DFT results

compound	space group	system	functional	remark	result	observed
GeCrTe3	-	sheet	MS2	-	ionization potential 5.17 eV	-
cubic Ag2O	Pn-3m	(111) surface, 10.9 Å film	HSE06+D3(BJ)	-	calculated band gap 1.47 eV	bulk Ag2O (Pn-3m): band gap = 1.35 eV (approximate)
Se8S	P1	-	PBE+D3(BJ)	-	electron effective mass 0.12 m_e	-
N2 Ti1 Zr1(11-20)	No. 187	t_film = 7.6 Å	DFT (LDA)	doubtful: it includes the strain energy of another functional's geometry	surface energy 2.93 J/m2	-